| compound | case | theory | remark | result |
|---|---|---|---|---|
| one Zr atom on free-standing single-layer 1H-MoS₂ with a lone substitutional Re on one Mo position | at its adsorption site | r2SCAN+rVV10 | - | Q_B(Zr) 1.64 e; Hirshfeld-partitioned spin magnetization on Zr 0.33 μ_B; total magnetic moment 1 μ_B; d_min(Zr–S) 2.32 Å; d_min(Zr–Re) 2.69 Å |
| Zr-site V in amorphous Cu₅₀Zr₅₀ | site-averaged | RPBE on r2SCAN geometries | not checked against measurements; a learned potential made the glass; only 1 site gave a value; sites were chosen for an easy hop of the host's atom | binding energy to a neighboring Zr vacancy (positive = attractive) -0.28 eV; barrier to jump into a neighbouring Zr vacancy 0.67 eV |
| AlN (P63mc) with Se on 2.78% of the N sites (1.3×10²¹ cm⁻³) | periodic array of neutral dopants, at the undoped r2SCAN lattice, site symmetry m, no spin-orbit coupling | LAK on r2SCAN geometries | not checked against measurements | calculated centre of gravity of the majority-spin impurity band in the band gap above the top of the valence band 3.89 eV; calculated lower edge of the majority-spin in-gap impurity band relative to the VBM 3.75 eV; calculated E_top − E_VBM of the majority-spin in-gap impurity band 3.96 eV; proportion of majority-spin in-gap impurity band states occupied by electrons 100 %; Se contribution to the majority-spin impurity band in the band gap 0.0 %; in-gap IB weight on the NN atoms of Se (majority spin, ↑) 22 % |
| insertion Si(CH₃)₄(g) + SiHCl(g) → CH₃SiHClSi(CH₃)₂CH₃(g) | - | r2SCAN-D4//ωB97X-D3(BJ) | the same calculation in ωB97M-V missed its lab check on activation energies | singlet TS enthalpy relative to isolated reactants (T = 298 K) 42.8 kJ mol⁻¹ |